Simulation summary

Compound; Symmetry; Case; Theory; Remark; E_f [eV/atom]
monoclinic InAlSc₄N₆; Pm; -; PET-OMat-S (machine-learned potential); -; -1.40
Zr5TiO6; P-6; -; PBE; -; -2.64
Sn7S2Se5; C2/m; -; PBE; doubtful: it includes the strain energy of another functional's geometry; -0.40
cubic MnLi₆Cl₈; Fm3̄m; -; MACE-MPA-0 (machine-learned potential); -; -1.78
InGaAs2; P3m1; -; SevenNet-l3i5 (machine-learned potential); -; -0.26
orthorhombic NiCo₂Ti₃Si₃; Amm2; -; PBE; -; -0.79
MgCd3O4; Amm2; -; PBEsol; -; -1.40
orthorhombic IrCdO₃; Cmcm; -; r2SCAN; doubtful: it includes the strain energy of another functional's geometry; -0.96
orthorhombic ordered Ba₀.₅Sr₀.₅Zr₀.₅Ti₀.₅O₃; Pmmm; -; PBE; -; -3.21
monoclinic ordered In₀.₃₇₅Ga₀.₁₂₅Al₀.₅; Pm; -; PET-OMat-S (machine-learned potential); -; 0.12
monoclinic ordered ScTa₀.₅Nb₀.₅O₄; P2; -; PBE; doubtful: it includes the strain energy of another functional's geometry; -3.13
Pb3ZrSn2O9; Cm; -; r2SCAN; doubtful: it includes the strain energy of another functional's geometry; -2.06
hexagonal CrSr₃N₃; P6₃/m; -; PW91; doubtful: it includes the strain energy of another functional's geometry; -0.87
monoclinic GeSiN₂O; P2₁; -; LDA; doubtful: it includes the strain energy of another functional's geometry; -1.42
monoclinic BiSnSbTe₄; C2/m; 2D sheet, 1-layer slab; r2SCAN; doubtful: it includes the strain energy of another functional's geometry; -0.21
SiGe; R-3m; -; PBE; doubtful: it includes the strain energy of another functional's geometry; 0.03